Within r2SCAN meta-GGA, Cu3Pt2Pd3 [Immm] is found to have a N_4d(E_F) of Pd in states/(eV·Pd atom) of 0.65, a N_5d(E_F) of Pt in states/(eV·Pt atom) of 0.96 and a N_3d(E_F) of Cu in states/(eV·Cu atom) of 0.32.
Within r2SCAN meta-GGA, Y2Zn3In [Fmmm] is found to have a N_4d(E_F) of Y in states/(eV·Y atom) of 1.14, a N_3d(E_F) of Zn in states/(eV·Zn atom) of 0.014, a N_5s(E_F) of In in states/(eV·In atom) of 0.012 and a N_5p(E_F) of In in states/(eV·In atom) of 0.27.
Fe3NbP6O24 [R3] was studied in r2SCAN+U, where its N_3d(E_F) of Fe in states/(eV·Fe atom) equals 0.089, its N_4d(E_F) of Nb in states/(eV·Nb atom) equals 0.017, its N_3p(E_F) of P in states/(eV·P atom) equals 0.006 and its N_2p(E_F) of O in states/(eV·O atom) equals 0.35.
Within r2SCAN meta-GGA, Ca2RuOsO6 [P21/m] is found to have a N_3d(E_F) of Ca in states/(eV·Ca atom) of 0.011, a N_4d(E_F) of Ru in states/(eV·Ru atom) of 0.53, a N_5d(E_F) of Os in states/(eV·Os atom) of 0.26 and a N_2p(E_F) of O in states/(eV·O atom) of 0.049.
AlCuNiCa [R3m] was studied in r2SCAN meta-GGA, where its N_3d(E_F) of Ca in states/(eV·Ca atom) equals 0.28, its N_3d(E_F) of Ni in states/(eV·Ni atom) equals 0.49, its N_3d(E_F) of Cu in states/(eV·Cu atom) equals 0.11 and its N_3p(E_F) of Al in states/(eV·Al atom) equals 0.73.
Within r2SCAN meta-GGA, HfVCr [Imma] is found to have a N_5d(E_F) of Hf in states/(eV·Hf atom) of 1.25, a N_3d(E_F) of V in states/(eV·V atom) of 1.46 and a N_3d(E_F) of Cr in states/(eV·Cr atom) of 0.98.
Within r2SCAN meta-GGA, Zn4AgPt5 [P4/mmm] is found to have a N_5d(E_F) of Pt in states/(eV·Pt atom) of 0.22, a N_4d(E_F) of Ag in states/(eV·Ag atom) of 0.081 and a N_3d(E_F) of Zn in states/(eV·Zn atom) of 0.009.
Within r2SCAN meta-GGA, In6SrBa [P-6m2] is found to have a N_5d(E_F) of Ba in states/(eV·Ba atom) of 0.61, a N_4d(E_F) of Sr in states/(eV·Sr atom) of 0.55, a N_5s(E_F) of In in states/(eV·In atom) of 0.049 and a N_5p(E_F) of In in states/(eV·In atom) of 0.42.
Pd2LaSb2 [I4/mmm] was studied in r2SCAN meta-GGA, where its N_5d(E_F) of La in states/(eV·La atom) equals 0.41, its N_4f(E_F) of La in states/(eV·La atom) equals 0.11, its N_4d(E_F) of Pd in states/(eV·Pd atom) equals 0.19, its N_5s(E_F) of Sb in states/(eV·Sb atom) equals 0.026 and its N_5p(E_F) of Sb in states/(eV·Sb atom) equals 0.26.
Ca2MgIn9 [P4/mmm] was studied in r2SCAN meta-GGA, where its N_3d(E_F) of Ca in states/(eV·Ca atom) equals 0.39, its N_5s(E_F) of In in states/(eV·In atom) equals 0.11 and its N_5p(E_F) of In in states/(eV·In atom) equals 0.34.
CrRh3Se4 [P-43m] was studied in r2SCAN meta-GGA, where its N_3d(E_F) of Cr in states/(eV·Cr atom) equals 0.63, its N_4d(E_F) of Rh in states/(eV·Rh atom) equals 0.54 and its N_4p(E_F) of Se in states/(eV·Se atom) equals 0.30.
Within r2SCAN meta-GGA, ZnIr2Sc3 [P4/mmm] is found to have a N_3d(E_F) of Sc in states/(eV·Sc atom) of 0.31, a N_5d(E_F) of Ir in states/(eV·Ir atom) of 0.10 and a N_3d(E_F) of Zn in states/(eV·Zn atom) of 0.010.
Sn3GaAu4Ba2 [P-4m2] was studied in r2SCAN meta-GGA, where its N_5d(E_F) of Ba in states/(eV·Ba atom) equals 0.52, its N_5d(E_F) of Au in states/(eV·Au atom) equals 0.11, its N_4s(E_F) of Ga in states/(eV·Ga atom) equals 0.12, its N_4p(E_F) of Ga in states/(eV·Ga atom) equals 0.52, its N_5s(E_F) of Sn in states/(eV·Sn atom) equals 0.046 and its N_5p(E_F) of Sn in states/(eV·Sn atom) equals 0.56.
Rh3Ru2Ca2B4 [Fmmm] was studied in r2SCAN meta-GGA, where its N_3d(E_F) of Ca in states/(eV·Ca atom) equals 0.22, its N_4d(E_F) of Ru in states/(eV·Ru atom) equals 0.68, its N_4d(E_F) of Rh in states/(eV·Rh atom) equals 0.52 and its N_2p(E_F) of B in states/(eV·B atom) equals 0.34.
La2PdZn4Ge3 [P-4m2] was studied in r2SCAN meta-GGA, where its N_5d(E_F) of La in states/(eV·La atom) equals 0.81, its N_4f(E_F) of La in states/(eV·La atom) equals 0.087, its N_4d(E_F) of Pd in states/(eV·Pd atom) equals 0.20, its N_3d(E_F) of Zn in states/(eV·Zn atom) equals 0.012, its N_4s(E_F) of Ge in states/(eV·Ge atom) equals 0.025 and its N_4p(E_F) of Ge in states/(eV·Ge atom) equals 0.24.
Within r2SCAN meta-GGA, Mg5CaBa4 [P4/mmm] is found to have a N_5d(E_F) of Ba in states/(eV·Ba atom) of 1.06 and a N_3d(E_F) of Ca in states/(eV·Ca atom) of 0.72.
Within r2SCAN meta-GGA, In2Pd3Mg3 [Immm] is found to have a N_4d(E_F) of Pd in states/(eV·Pd atom) of 0.16, a N_5s(E_F) of In in states/(eV·In atom) of 0.11 and a N_5p(E_F) of In in states/(eV·In atom) of 0.31.
Within r2SCAN meta-GGA, Zn2Nb4C [Fd-3m] is found to have a N_4d(E_F) of Nb in states/(eV·Nb atom) of 0.73, a N_3d(E_F) of Zn in states/(eV·Zn atom) of 0.028 and a N_2p(E_F) of C in states/(eV·C atom) of 0.12.
Within r2SCAN meta-GGA, Cs2Cu3AcF12 [R-3m] is found to have a N_3d(E_F) of Cu in states/(eV·Cu atom) of 0.16, a N_6d(E_F) of Ac in states/(eV·Ac atom) of 0.001, a N_5f(E_F) of Ac in states/(eV·Ac atom) of 0.00 and a N_2p(E_F) of F in states/(eV·F atom) of 0.014.
Within r2SCAN meta-GGA, Pt4Ru [I4/m] is found to have a N_4d(E_F) of Ru in states/(eV·Ru atom) of 1.86 and a N_5d(E_F) of Pt in states/(eV·Pt atom) of 0.99.
Within r2SCAN meta-GGA, AlIn5Mg4 [P4/mmm] is found to have a N_5s(E_F) of In in states/(eV·In atom) of 0.10, a N_5p(E_F) of In in states/(eV·In atom) of 0.41 and a N_3p(E_F) of Al in states/(eV·Al atom) of 0.26.
RhCo5Mn6 [Immm] was studied in r2SCAN meta-GGA, where its N_3d(E_F) of Mn in states/(eV·Mn atom) equals 0.62, its N_3d(E_F) of Co in states/(eV·Co atom) equals 0.72 and its N_4d(E_F) of Rh in states/(eV·Rh atom) equals 0.61.
Within r2SCAN meta-GGA, MgCm2IrO6 [P2_1/c] is found to have a Fermi-level density of states projected onto Cm 6d orbitals (eV⁻¹ per Cm atom) of 0.025, a Fermi-level density of states projected onto Cm 5f orbitals (eV⁻¹ per Cm atom) of 0.042, a N_5d(E_F) of Ir in states/(eV·Ir atom) of 0.80 and a N_2p(E_F) of O in states/(eV·O atom) of 0.087.
Within r2SCAN+rVV10, NpTl2Rb3Se6 [C2/m] is found to have a N_6s(E_F) of Tl in states/(eV·Tl atom) of 0.78, a N_6p(E_F) of Tl in states/(eV·Tl atom) of 0.020, a N_6d(E_F) of Np in states/(eV·Np atom) of 0.63, a N_5f(E_F) of Np in states/(eV·Np atom) of 0.50 and a N_4p(E_F) of Se in states/(eV·Se atom) of 0.34.
Within r2SCAN meta-GGA, Bi2AlAu3 [Pm] is found to have a N_5d(E_F) of Au in states/(eV·Au atom) of 0.079, a N_3p(E_F) of Al in states/(eV·Al atom) of 0.30, a N_6s(E_F) of Bi in states/(eV·Bi atom) of 0.027 and a N_6p(E_F) of Bi in states/(eV·Bi atom) of 0.50.
Al2RhMg3Y3 [P-62m] was studied in r2SCAN meta-GGA, where its N_4d(E_F) of Y in states/(eV·Y atom) equals 1.34, its N_4d(E_F) of Rh in states/(eV·Rh atom) equals 0.44 and its N_3p(E_F) of Al in states/(eV·Al atom) equals 0.79.
Within r2SCAN+rVV10, Hf3Te4S2 [P3m1] is found to have a N_5d(E_F) of Hf in states/(eV·Hf atom) of 0.22, a N_5s(E_F) of Te in states/(eV·Te atom) of 0.003, a N_5p(E_F) of Te in states/(eV·Te atom) of 0.071 and a N_3p(E_F) of S in states/(eV·S atom) of 0.015.
Within r2SCAN meta-GGA, Ir2RhScB [P4/mmm] is found to have a N_3d(E_F) of Sc in states/(eV·Sc atom) of 0.030, a N_4d(E_F) of Rh in states/(eV·Rh atom) of 0.92, a N_5d(E_F) of Ir in states/(eV·Ir atom) of 0.75 and a N_2p(E_F) of B in states/(eV·B atom) of 0.017.
Within r2SCAN meta-GGA, In5CoZr [P4/mmm] is found to have a N_4d(E_F) of Zr in states/(eV·Zr atom) of 0.76, a N_3d(E_F) of Co in states/(eV·Co atom) of 0.77, a N_5s(E_F) of In in states/(eV·In atom) of 0.046 and a N_5p(E_F) of In in states/(eV·In atom) of 0.18.
Sr2Au4In3Ga [P-4m2] was studied in r2SCAN meta-GGA, where its N_4d(E_F) of Sr in states/(eV·Sr atom) equals 0.51, its N_5d(E_F) of Au in states/(eV·Au atom) equals 0.085, its N_5s(E_F) of In in states/(eV·In atom) equals 0.057, its N_5p(E_F) of In in states/(eV·In atom) equals 0.58, its N_4s(E_F) of Ga in states/(eV·Ga atom) equals 0.061 and its N_4p(E_F) of Ga in states/(eV·Ga atom) equals 0.50.
Al3Ag7 [Pm] was studied in r2SCAN meta-GGA, where its N_4d(E_F) of Ag in states/(eV·Ag atom) equals 0.048 and its N_3p(E_F) of Al in states/(eV·Al atom) equals 0.36.
Within r2SCAN meta-GGA, BaB6 [Pm-3m] is found to have a N_5d(E_F) of Ba in states/(eV·Ba atom) of 0.012 and a N_2p(E_F) of B in states/(eV·B atom) of 0.009.